Compound  Symmetry  Method  Result  expt.
GaTeI  Pnma  r2SCAN+D4, averaged at 300 K  ⟨m_h*⟩ 0.88 m₀  -
PbMoO4 (lead molybdate)  Cmcm  r2SCAN, averaged at 300 K  ⟨m_h*⟩ 1.52 m₀  -
LuScB2O6  P2/c  r2SCAN, averaged at 300 K  ⟨m_h*⟩ 1.87 m₀  -
SrGeTeO6  P312  a calculation of effective masses (r2SCAN on HSE06's structure, without spin-orbit coupling)  ⟨m_h*⟩ 8.14 m₀; conduction-band density of states effective mass 0.48 m₀; effective electron mass m_n* in the direction of lowest mass 0.43 m₀; largest principal value of the conduction-band effective mass tensor 0.65 m₀; vertical energy gap from the conduction band edge to the next band up 2.92 eV; hole density-of-states effective mass 19.17 m₀  -
InSn2ICl4  I4/mcm  r2SCAN, averaged at 300 K  ⟨m_h*⟩ 0.61 m₀  -
monoclinic sodium antimony disulfide  C2/c  r2SCAN, averaged at 300 K  ⟨m_h*⟩ 0.449 m₀  -
SnKSb  P63mc  r2SCAN+rVV10, averaged at 300 K  ⟨m_h*⟩ 0.34 m₀  -
SrNaSb  Pnma  a calculation of effective masses (r2SCAN on HSE06's structure, without spin-orbit coupling)  ⟨m_h*⟩ 0.67 m₀; conduction-band density of states effective mass 1.37 m₀; effective electron mass m_n* in the direction of lowest mass 0.40 m₀; largest principal value of the conduction-band effective mass tensor 1.52 m₀; vertical energy gap from the conduction band edge to the next band up 0.00 eV; hole density-of-states effective mass 1.03 m₀  -
In2O2(CO3)  Cm  a calculation of effective masses (r2SCAN on HSE06's structure, without spin-orbit coupling)  ⟨m_h*⟩ 2.58 m₀; conduction-band density of states effective mass 0.37 m₀; effective electron mass m_n* in the direction of lowest mass 0.33 m₀; largest principal value of the conduction-band effective mass tensor 0.44 m₀; vertical energy gap from the conduction band edge to the next band up 3.35 eV; hole density-of-states effective mass 2.88 m₀  -
SnSr3S4  Cmc21  r2SCAN, averaged at 300 K  ⟨m_h*⟩ 0.21 m₀  -
HfZnS3  Cmc21  r2SCAN+rVV10, averaged at 300 K  ⟨m_h*⟩ 1.20 m₀  -
FeCoAc2O6  C2/m  r2SCAN+U, averaged at 300 K  ⟨m_h*⟩ 0.86 m₀  -
GaCdPS  Pmn21  a calculation of effective masses (r2SCAN on HSE06's structure, without spin-orbit coupling)  ⟨m_h*⟩ 0.42 m₀; conduction-band density of states effective mass 0.14 m₀; effective electron mass m_n* in the direction of lowest mass 0.14 m₀; largest principal value of the conduction-band effective mass tensor 0.15 m₀; vertical energy gap from the conduction band edge to the next band up 0.83 eV; hole density-of-states effective mass 0.80 m₀  -
scheelite-type yttrium orthovanadate  -  r2SCAN, averaged at 300 K  ⟨m_h*⟩ 3.05 m₀  -
BiYLi2S4  R-3m  PBE, averaged at 300 K  ⟨m_h*⟩ 1.236 m₀  -
CdLi5O3  P2/m  a calculation of effective masses (r2SCAN on HSE06's structure, without spin-orbit coupling)  ⟨m_h*⟩ 0.64 m₀; conduction-band density of states effective mass 1.87 m₀; effective electron mass m_n* in the direction of lowest mass 0.53 m₀; vertical energy gap from the conduction band edge to the next band up 1.42 eV; hole density-of-states effective mass 1.63 m₀; smallest principal effective mass of holes 0.23 m₀  -
γ-indium sulfide  P-3m1  r2SCAN, averaged at 300 K  ⟨m_h*⟩ 0.89 m₀  -
BaNbO2N  Ima2  a calculation of effective masses (r2SCAN on HSE06's structure, without spin-orbit coupling)  ⟨m_h*⟩ 0.36 m₀; conduction-band density of states effective mass 0.52 m₀; effective electron mass m_n* in the direction of lowest mass 0.12 m₀; largest principal value of the conduction-band effective mass tensor 5.65 m₀; vertical energy gap from the conduction band edge to the next band up 0.33 eV; hole density-of-states effective mass 0.67 m₀  -
SnCrTlS4  Pm  r2SCAN+rVV10, averaged at 300 K  ⟨m_h*⟩ 1.08 m₀  -
NbO2I  Ama2  r2SCAN, averaged at 300 K  ⟨m_h*⟩ 0.94 m₀  -
CrSb2S4Br  C2/m  r2SCAN+rVV10, averaged at 300 K  ⟨m_h*⟩ 0.85 m₀  -
CsGeIBr2  P212121  r2SCAN+rVV10, averaged at 300 K  ⟨m_h*⟩ 1.91 m₀  -
GaSeBr  P63mc  a calculation of effective masses (r2SCAN on HSE06+D3's structure, without spin-orbit coupling)  ⟨m_h*⟩ 2.02 m₀; conduction-band density of states effective mass 0.20 m₀; effective electron mass m_n* in the direction of lowest mass 0.16 m₀; largest principal value of the conduction-band effective mass tensor 0.37 m₀; vertical energy gap from the conduction band edge to the next band up 0.68 eV; hole density-of-states effective mass 3.53 m₀  -
ZnNaAs  Pnma  r2SCAN+rVV10, averaged at 300 K  ⟨m_h*⟩ 0.71 m₀  -
ZrBrCl  C2/m  r2SCAN, averaged at 300 K  ⟨m_h*⟩ 1.24 m₀  -
SnCa3S4  Pm-3m  a calculation of effective masses (r2SCAN on HSE06's structure, without spin-orbit coupling)  ⟨m_h*⟩ 0.03 m₀; conduction-band density of states effective mass 0.69 m₀; effective electron mass m_n* in the direction of lowest mass 0.24 m₀; largest principal value of the conduction-band effective mass tensor 0.24 m₀; vertical energy gap from the conduction band edge to the next band up 0.00 eV; hole density-of-states effective mass 0.03 m₀  -
ZrInS3Cl  P21/m  r2SCAN+rVV10, averaged at 300 K  ⟨m_h*⟩ 0.75 m₀  -
chalcopyrite cadmium silicon phosphide  -  r2SCAN+rVV10, averaged at 300 K  ⟨m_h*⟩ 0.44 m₀  hole mass = 0.7 m_e (chalcopyrite)
ZrHfSeS5  Pm  r2SCAN, averaged at 300 K  ⟨m_h*⟩ 1.57 m₀  -
Re4Se3S5  P1  r2SCAN+rVV10, averaged at 300 K  ⟨m_h*⟩ 1.26 m₀  -
Sb2OS2 (antimony oxysulfide)  P4/nmm  r2SCAN, averaged at 300 K  ⟨m_h*⟩ 0.06 m₀  -
BiMnCs  P4/nmm  r2SCAN+rVV10, averaged at 300 K  ⟨m_h*⟩ 0.74 m₀  -